First-principles data

Ta3IrSi4 (space group #6); vdW-DF-cx; DOS within ~0.2 eV of EF 0.365 states/eV per atom
InRuF4 (space group #215); LDA+U; DOS within ~0.2 eV of EF 0.984 states/eV per atom; electron spin polarization in an energy window around EF -84.56 %; maximum site-projected spin moment 2.978 μB